{"compound": "monoclinic RbMnSnBr5", "space_group": "C2/c", "method": "r²SCAN + spin-orbit coupling", "local orbital moment on Mn with [1 0 0.20] as the spin quantisation axis [Bohr magnetons]": 0.015, "Mn orbital moment for magnetization along the b axis [Bohr magnetons]": 0.014}
{"compound": "rhombohedral Sc3CrFe8", "space_group": "R3m", "method": "r²SCAN + spin-orbit coupling", "orbital moment of Cr for c-axis magnetisation [Bohr magnetons]": -0.024, "μ_orb of Cr (spins ∥ a) [Bohr magnetons]": -0.024}
{"compound": "hexagonal MnRuAs", "space_group": "P-62m", "method": "r²SCAN + spin-orbit coupling", "orbital moment of Mn for c-axis magnetisation [Bohr magnetons]": 0.021, "orbital moment of Ru for c-axis magnetisation [Bohr magnetons]": 0.007, "μ_orb of Mn (spins ∥ a) [Bohr magnetons]": 0.024}
{"compound": "tetragonal FeRh2Cu", "space_group": "P4/mmm", "method": "r²SCAN + spin-orbit coupling", "orbital moment of Fe for c-axis magnetisation [Bohr magnetons]": 0.064, "orbital moment of Rh for c-axis magnetisation [Bohr magnetons]": 0.055, "μ_orb of Fe (spins ∥ a) [Bohr magnetons]": 0.056, "μ_orb of Rh (spins ∥ a) [Bohr magnetons]": 0.059, "μ_orb of Cu (spins ∥ a) [Bohr magnetons]": 0.000}